Simulation summary

r2SCAN meta-GGA gives Pt2IrO6 (Pnnm) a volumetric mass density of 11.67 g/cm^3, an energy above the lowest-energy combination of other phases of 18 meV/atom and a Fermi-level density of states of 0.21 per eV per atom.
r2SCAN+rVV10 predicts that Hg3As4O12I2 (P-1) has a volumetric mass density of 6.51 g/cm^3, an energy above the lowest-energy combination of other phases of 12 meV/atom and a cohesive energy of 3.52 eV per atom.
r2SCAN meta-GGA predicts that BaPd2Si2 (I4/mmm) has a volumetric mass density of 6.22 g/cm^3, an energy above the lowest-energy combination of other phases of 88 meV/atom, a cohesive energy of 4.60 eV per atom and a Fermi-level density of states of 0.48 per eV per atom.
r2SCAN meta-GGA predicts that Ag2PaSbO6 (R3) has a volumetric mass density of 7.56 g/cm^3, an energy above the lowest-energy combination of other phases of 121 meV/atom and a cohesive energy of 4.99 eV per atom.
r2SCAN meta-GGA gives SrCa2BiN3 (P4mm) a volumetric mass density of 4.67 g/cm^3, an energy above the lowest-energy combination of other phases of 162 meV/atom, a cohesive energy of 3.93 eV per atom and a Fermi-level density of states of 0.29 per eV per atom.
r2SCAN meta-GGA predicts that Fe4Os (Fmmm) has a volumetric mass density of 10.99 g/cm^3, an energy above the lowest-energy combination of other phases of 91 meV/atom, a cohesive energy of 5.27 eV per atom and a Fermi-level density of states of 0.73 per eV per atom.
revTPSS gives Hf2Fe3Co (P63/mmc) a volumetric mass density of 11.89 g/cm^3 and a Fermi-level density of states of 0.91 per eV per atom.
r2SCAN meta-GGA gives RuIr11 (P-1) a volumetric mass density of 21.68 g/cm^3, an energy above the lowest-energy combination of other phases of 7 meV/atom, a cohesive energy of 7.07 eV per atom and a Fermi-level density of states of 0.83 per eV per atom.